{"compound": "near-interface N dangling bond with three Ga back bonds for SiO₂ on polar-oriented GaN", "system": "at a depth of 1.1 Å in GaN, measured from interface 2 between its N face (0001̄) and SiO₂", "method": "r²SCAN", "remark": "one site in one model; the same calculation in HSE06 failed its lab check on Si and SiC", "0/-1 trap level above the GaN valence band edge [eV]": 1.09}
{"compound": "an N dangling bond (backed by three Ga) near the interface of Al2O3 on GaN(0001)", "system": "1.3 Å into the GaN from interface 2, the N face, (000-1), of GaN against Al2O3", "method": "HISS", "remark": "one site in one model; the same calculation in HSE06 failed its lab check on Si and SiC", "0/-1 trap level above the GaN valence band edge [eV]": 1.93}
{"compound": "N vacancy near the interface of Si₃N₄ on the polar faces of GaN", "system": "5.5 Å into amorphous Si₃N₄ from interface 1 (Ga face, (0001), of GaN), site bonded to 3 Si", "method": "TASK", "remark": "one site in one model; a metastable level in HSE06; the defect moves or rebonds away from this site; the same calculation in HSE06 missed its lab check", "+1/0 trap level above the GaN valence band edge [eV]": 2.77}
{"compound": "interstitial H near the pseudomorphic Al₀.₂₅Ga₀.₇₅N/GaN(0001) interface", "system": "0.1 Å into the Al0.25Ga0.75N from interface 2, the N face, (000-1), of GaN against Al0.25Ga0.75N, bonded to 1 Ga + 1 N at charge +1, bonded to 1 Al + 2 Ga at charge -1", "method": "HSE", "remark": "one site in one model; one charge is only metastable; this method missed its lab check", "+1/0 trap level above the GaN valence band edge [eV]": 3.64, "distance below the GaN CBM of the Fermi level at which charge states +1 and 0 have equal formation energy [eV]": -0.43, "+1/0 trap level above the Al₀.₂₅Ga₀.₇₅N valence band edge [eV]": 3.85, "distance below the Al₀.₂₅Ga₀.₇₅N CBM of the Fermi level at which charge states +1 and 0 have equal formation energy [eV]": -0.14}